H interstitial in low-density amorphous InGaZnO4 (5.53 g/cm³), per-site values, averaged by HSE06 hybrid DFT (remark: a learned potential made the glass; not checked against measurements; the RPA puts such levels lower in energy) -> transition level below conduction band (+1/-1, counting only the hydride at -1) -0.70 eV